According to hybrid DFT (HSE06), Mg4Te3Se (P-43m) (remark: doubtful: it includes the strain energy of another functional's geometry) has an energy of mixing from MgTe and MgSe in the F-43m structure of 14.67 meV/atom.